Computed values

the aqueous cleavage of the Ge-Si bond of GeH2(OH)-SiH3 (a cluster model of SiGe) by F⁻, 3 further explicit waters, etchant at 1 mol/L, associative path by ωB97M-V/C-PCM//B3LYP-D4 (remark: this method missed its lab check; no saddle was found, so a constrained structure stands in for it; in ωB97M-V/SMD it lies below a neighboring minimum, so is no barrier from that side) → Gibbs energy of the third activated complex (Ge-O bond forming) minus the summed Gibbs energies of the individual reactants at 25 °C 124.6 kJ/mol
Cl–Hg pair (neutral atoms, isolated), μ < 0 if Hg is δ−, lowest-energy electronic solution found by scalar-relativistic r2SCAN → dipole moment at a separation of 1.3 Å -0.21 D, dipole moment at a separation of 1.4 Å -0.25 D, dipole moment at a separation of 1.5 Å -0.19 D, dipole moment at a separation of 1.6 Å -0.04 D, dipole moment at a separation of 1.8 Å 0.49 D, dipole moment at a separation of 2 Å 1.21 D
layered hexagonal (held flat) AlN with La on 25% of the cation sites, stress-free, one quasi-random Al36La12N48 cell by PBEsol (remark: not checked against measurements) → a-axis lattice parameter 3.577 angstrom, c 4.451 angstrom
isolated slab with 8 metal-atom layers built from bulk ferroelectric Pca21 HfO₂ in the (011) orientation, polar axis along c, 1 H₂O adsorbed on each surface and 1 H⁺ transferred from the positive to the negative surface per 37 Å² cell by LDA on r2SCAN+rVV10 geometries (remark: not checked against measurements; sensitive to the arrangement of H) → vacuum-level shift on going from the negatively to the positively polarised face 0.22 eV
the reaction RuF2* + H* → RuF* + HF* on Ru/Si-terminated CsCl-type RuSi(110) by rev-vdW-DF2 (remark: this method missed its lab check) → reaction barrier referenced to the separately adsorbed reactants 0.72 eV
gas-phase reaction WCl5(PH3) → WCl5 + PH3 by a collision-limit estimate on ωB97M-V//PBE0-D3(BJ) (remark: not checked against measurements; spin-orbit coupling is treated only roughly) → upper-bound log10 k(p→∞) at 200 °C, with k in s⁻¹ 10.1, upper-bound log10 k(p→∞) at 300 °C, with k in s⁻¹ 11.2, upper-bound log10 k(p→∞) at 400 °C, with k in s⁻¹ 12.0
amorphous In-Zn oxide (In:Zn = 5:1), In atom (bonded to 5 O; 3.14 Å from the defect) at an O vacancy holding one H (charge +1; as H on metal; the missing O was bonded to 3 In; nearest metals In at 2.1 Å, In at 2.3 Å, In at 2.5 Å, In at 3.1 Å and In at 3.2 Å) by r²SCAN (remark: such values missed their lab check, which had only other elements; a learned potential made the glass) → ¹¹⁵In nuclear quadrupole coupling constant (C_Q) 223 MHz, asymmetry η_Q of the quadrupole coupling tensor 0.43
gas-phase reaction AlH2(OiPr) → AlH(OiPr) + H by ωB97M(2)//PBE0-D3(BJ) (remark: not checked against measurements) → bond dissociation energy at 298 K (as an enthalpy) 355.5 kJ/mol
a-InZnO (In:Zn = 1:1), O atom (bonded to 3 In and 1 Zn; 3.94 Å from the defect) at an O vacancy (charge +2; the missing O was bonded to 2 In and 2 Zn; nearest metals Zn at 2.3 Å, In at 2.5 Å, In at 2.7 Å, Zn at 3.1 Å and Zn at 3.2 Å) by LAK on r2SCAN geometries (remark: such values missed their lab check; a learned potential made the glass) → ¹⁷O quadrupole coupling C_Q (eQV_zz/h) 2.94 MHz
V-doped 2H-WS₂ (P63/mmc) with 4.17% of W sites substituted (7.7×10²⁰ cm⁻³), layered bulk crystal, periodic neutral dopants, pristine r2SCAN+rVV10 cell, no SOC by TASK on r2SCAN+rVV10 geometries (remark: the same calculation in HSE06 missed its lab check) → Drude effective mass for an equal density of holes in the rigid bands of the undoped host 0.760 mₑ, rigid-band unscreened plasma energy of the pristine host at equal hole density 1.18 eV
substitutional Mo on the W site of freestanding single-layer Janus WSSe (2H phase) by HSE06 (remark: not checked against measurements) → zero-charge formation energy from bcc Mo and bcc W metals -0.30 eV
CF on Ru(0001) with one hcp-hollow O per four surface Ru atoms in a (2×2) arrangement, undissociated, 0.99 molecules/nm² by rev-vdW-DF2 (remark: not checked against measurements; at best metastable, as a reacted form is lower in r2SCAN+rVV10) → adsorbate binding energy E_b (more negative = stronger binding) -4.92 eV
wurtzite GaN with Ca on 16.7% of the cation sites and Ti on 16.7% of the cation sites, (0001) film at 0% biaxial strain, one quasi-random Ga32Ca8Ti8N48 cell by PBEsol (remark: not checked against measurements) → a-axis lattice parameter 3.300 angstrom, c 5.246 angstrom
hexagonal niobium aluminum carbide (Nb₄AlC₃) [P6₃/mmc, #194], geometry optimized at the r²SCAN level by PBEsol + Boltzmann transport with a constant mean free path (remark: the same calculation in r2SCAN missed its lab check; so anisotropic that a polycrystal's value can lie far from the mean) → weak-field ordinary Hall coefficient at 295 K with the magnetic field along the a axis -12.9 ×10⁻¹⁰ m³/C, ordinary Hall resistivity per unit field ρ_H/B at 295 K for weak B along c (negative for electron-like conduction) -4.26 ×10⁻¹⁰ m³/C, direction-averaged initial slope dρ_H/dB of the ordinary Hall resistivity at 295 K (negative if electron-like) -10.0 ×10⁻¹⁰ m³/C
quartz (SiO₂) [P3₂21, #154], complex formed by interstitial O and Si-site C (Oᵢ–C(Si)), charge 0, C1 symmetry, local vibrational mode: the highest of 5, in a phonon gap by r²SCAN (remark: its lab check passed, but had no case like this) → wave number within the harmonic approximation 1035 cm-1, harmonic LVM frequency (defect carbon as ¹³C instead of ¹²C) 1015 cm-1, harmonic wavenumber after ¹⁶O → ¹⁸O isotopic substitution of the defect's oxygen 1032 cm-1
gas-phase dissociative ionization e⁻ + InCl(NMe3) → InCl + NMe3⁺ + 2 e⁻ by ωB97M-V//ωB97X-D3(BJ) (remark: not checked against measurements) → thermodynamic energy threshold E_thr at 0 K 8.31 eV
the gas-phase dissociation BCl3(NMe3)⁻ (in loosely held pieces) → BCl2(NMe3) + Cl⁻ by ωB97M-V//ωB97X-D3(BJ) (remark: not checked against measurements; the ion is at best metastable; a dipole-bound anion wouldn't show in this basis) → energy of dissociation at 0 K 0.78 eV
dissociative electron capture by Rh(C₂H₄) in the gas phase to form Rh⁻ and C₂H₄ by PBE0-D3(BJ)//ωB97X-D3(BJ) (remark: not checked against measurements; an atom's spin-orbit lowering may be too small) → thermodynamic energy threshold E_thr at 0 K 0.88 eV
polar orthorhombic (Pca21) ZrO2 with Y on 6.25% of the cation sites and Ta on 6.25% of the cation sites, (001) film at 0% biaxial strain, one quasi-random Zr28Y2Ta2O64 cell, lowest unconstrained path found for polarization reversal in 32 formula units by LDA (remark: not checked against measurements; its saddle is one of uniform reversal) → barrier height for polarization switching 29.5 meV per formula unit
β-Si₃N₄, Si-site Os (OsSi), total spin moment of 0 μB in the -2 charge state and 1 μB in the -3 charge state by HISS (remark: one charge is never the lowest (negative U); the spin is unsure) → configuration-coordinate difference ΔQ between the q = -2 and q = -3 equilibrium geometries 2.61 amu^½ Å, maximum atomic displacement between charge states -2 and -3 0.36 angstrom
the aqueous cleavage of the Si-Si bond of SiH3-SiH3 (a cluster model of silicon) by F⁻, 3 further explicit waters, etchant at 1 mol/L, associative path by DLPNO-CCSD(T)/CBS//B3LYP-D4 plus ωB97M-V/SMD solvation (remark: this method missed its lab check) → Gibbs free energy change from the separated reactants to the product complex at 25 °C -33.3 kJ/mol
P adsorbed on Cu(110), P at its most stable site, 1.8 atoms/nm² by rev-vdW-DF2 (remark: this method missed its lab check on pure metals) → energy of adsorption per phosphorus atom from PH₃ gas with 3/2 H₂ gas given off (negative for an exothermic process) -1.27 eV
one Sn adatom on free-standing monolayer 1H-MoS₂ with a 21.8° pentagon-heptagon tilt boundary containing Mo-Mo bonds, transition state for permeation through the layer by r2SCAN+rVV10 → distortion energy of the sheet 2.65 eV
D022-Ga₃Ti, geometry optimized at the r²SCAN level by LAK + Boltzmann transport with a constant mean free path (remark: the same calculation in r2SCAN missed its lab check; a component's sign depends on the scattering that is assumed) → weak-field ordinary Hall coefficient at 295 K with the magnetic field along the a axis 2.04 ×10⁻¹⁰ m³/C, ordinary Hall resistivity per unit field ρ_H/B at 295 K for weak B along c (negative for electron-like conduction) 2.58 ×10⁻¹⁰ m³/C, direction-averaged initial slope dρ_H/dB of the ordinary Hall resistivity at 295 K (negative if electron-like) 2.22 ×10⁻¹⁰ m³/C
unpassivated Si(100) with a p(2×2) asymmetric-dimer structure compared to a-SiO₂ with 4.1 OH sites per square nanometer, initial uptake of methylsilane with no inhibitor, precursor supplied at 10 Pa by transition-state theory on optB88-vdW//r2SCAN+rVV10 (no better than guessing on published processes) (remark: r2SCAN+rVV10 missed its lab check on sticking probabilities; first steps on ideal surfaces, not a film's selectivity; one patch of a glass that a learned potential made; the limits are for a further step that takes 1 s or no time; the slab has a lower form; this approach missed its lab check on selectivity; uptake on bare Si may be too low) → lower bound for the base-10 logarithm of the ratio of uptake rates on clean, unterminated Si versus SiO₂ at 600 °C 5.3, log₁₀ of the bare Si to SiO₂ uptake-rate ratio at 600 °C (upper limit) 6.5
wurtzite AlN with 16.7% Zn and 16.7% Ge on the cation sublattice, stress-free, Al₃₂Zn₈Ge₈N₄₈ SQS supercell, one configuration, monodomain by LDA (remark: not checked against measurements) → piezoelectric stress constant e33 1.22 C m⁻², piezoelectric stress constant e31 -0.57 C m⁻², piezoelectric stress constant e15 -0.37 C m⁻², effective piezoelectric stress coefficient e31,f of a clamped film -0.92 C m⁻²
an O vacancy in amorphous In-Ga-Zn oxide (In:Ga:Zn = 1:1:2), mean over sites by HSE06 (relaxed in HSE06) (remark: a learned potential made the glass; not checked against measurements; the RPA puts such levels lower in energy; some of its traps are shallow in r2SCAN, and may ionise in a larger cell) → (2+/0) level's depth below the conduction band minimum 0.08 eV, E_CBM − ε(+2/0), with any energy-lowering hop made in each charge state 0.00 eV, E_c − E_t(+2/0), both charges kept at one site 0.16 eV
HF-induced Si–Si bond breaking in water at a Si(OH)F-Si edge position of the H-passivated Si10 cage mimicking Si(100), associative pathway, 3 additional explicit waters, etchant concentration 1 mol/L by PBE0-D3(BJ)/SMD//B3LYP-D4 (remark: this method missed its lab check) → ΔG‡ at 25 °C (maximum rise in G from the reactants or any prior minimum) 57.2 kJ/mol, log10 of the Eyring rate constant per bond (s⁻¹) at 25 °C and 1 M etchant 2.8
gas-phase reaction TiCl3(OtBu) → TiCl2(OtBu) + Cl by ωB97M-V//PBE0-D3(BJ) → bond dissociation energy at 298 K (as an enthalpy) 373.0 kJ/mol, Δ_rG (298 K, 1 bar) 329 kJ/mol, Δ_rG (500 K, 1 bar) 298 kJ/mol, Δ_rG (700 K, 1 bar) 268 kJ/mol
amorphous In-Zn oxide (In:Zn = 2:1), O atom (bonded to 3 In and 1 Zn at 2.09 to 2.22 Å), defect-free, quenched sample 2 by r2SCAN with semicore states (remark: such values missed their lab check; a learned potential made the glass) → ¹⁷O quadrupole coupling C_Q (eQV_zz/h) 1.25 MHz
clean cubic TaN(100) in a distorted geometry by r2SCAN ΔSCF on r2SCAN+rVV10 geometries (remark: its lab check passed, but had no case like this; the thin slab distorts; the surface is metastable, as it has a lower form) → E_B(N 1s) in the bulk (interior line, E_F = 0, calibrated to one experimental peak) 398.42 eV
elementary step O₂* → 2 O* on the Si termination of tetragonal MoSi₂(112) at a precoverage of 12.1 O nm⁻², supercell area of 1.24 nm² by harmonic transition-state theory on rev-vdW-DF2 (remark: this method missed its lab check on clean surfaces' barriers; the surface itself rearranges; it may split as it lands; the layer has a lower arrangement that the search missed; the layer rearranges into a higher form than its reference, and a lower one may exist; may include a further rebuilding of the surface; the path may rise further; only an estimate, as no saddle converged) → lg(k_fwd/s⁻¹) at 200 °C 5.1, lg(k_fwd/s⁻¹) at 300 °C 6.6, lg(k_fwd/s⁻¹) at 400 °C 7.6